Calculated properties

formula & case & functional & remark & log₁₀ D_q (cm² s⁻¹), q = +1, at 100 °C & log₁₀ D_q (cm² s⁻¹), q = +1, at 200 °C & log₁₀ D_q (cm² s⁻¹), q = +1, at 300 °C & log₁₀ D_q (cm² s⁻¹), q = +1, at 400 °C \\
\hline
interstitial hydrogen in amorphous InGaZnO4 & 168-atom model no. 4 & HSE06 (relaxed in HSE06) + transition-state theory with r²SCAN prefactors & a learned potential made the glass; the activation energy is too high, to judge by measurements; the highest saddle's energy is only estimated & -19.9 & -15.8 & -13.0 & -11.1 \\